First-principles data

At the HSE06@PBE level, a (11-20)-oriented B2NP surface (#160) (8.7 Å film) shows an ionization potential of 5.25 eV.

According to PBE+D4, a (010)-oriented In3Al2NAs4 surface (#160) (4.0 Å film) has an ionization potential of 5.41 eV.

At the RPBE level, a (11-20)-oriented GaAlNP surface (#156) (10.6 Å film) shows an ionization potential of 4.84 eV.

At the PBE+D3(BJ) level, a (0001)-oriented beta-Si3N4 surface (7.3 Å film) shows an ionization potential of 5.77 eV.

According to PBEsol, a (0001)-oriented Ba3GaN3 surface (#176) (11.4 Å film) has an ionization potential of 2.88 eV.

According to HSE06, a (110)-oriented YScN2 surface (#123) (7.0 Å film) has an ionization potential of 3.66 eV.

According to PBEsol, a (10-10)-oriented hexagonal InN surface (6.1 Å film) has an ionization potential of 5.24 eV.

According to PBE, a (10-11)-oriented trigonal Te surface (9.5 Å film) has an ionization potential of 4.47 eV. As measured, Te (P3121) has an ionisation energy of 4.9 eV (sum of gap and electron affinity).

According to PBE, the (110) surface of TiS2 (I-42d) (5.7 Å film) (remark: doubtful: the cells may differ in a second way, such as a distortion that only some of them made, so their differences needn't come from the stated change) has an ionization potential of 6.53 eV.

According to revPBE, a two-dimensional (2D) nanosheet of BN (#42) (5 layers) has an ionization potential of 5.76 eV.

According to PBEsol, a (100)-oriented InCl surface (#63) (4.3 Å film) has an ionization potential of 5.50 eV.

At the PBE level, a (11-20)-oriented ordered Sc0.5Ga0.5N surface (#156) (6.7 Å film) shows an ionization potential of 4.51 eV.